Al7P3Sb4 (C2, no. 5) | PBE | hole eff. mass (directional harmonic avg.): 0.285 m_0
ordered GeS0.5Se0.5 (P21/m, no. 11) | GLLB-SC (remark: doubtful) | hole eff. mass (directional harmonic avg.): 0.648 m_0
Sn2Pt2S7Se (Cm, no. 8), nanosheet, 1L nanosheet | optB88-vdW | hole eff. mass (directional harmonic avg.): 0.593 m_0
AlGaB2N4 (Amm2, no. 38) | WC | hole eff. mass (directional harmonic avg.): 0.625 m_0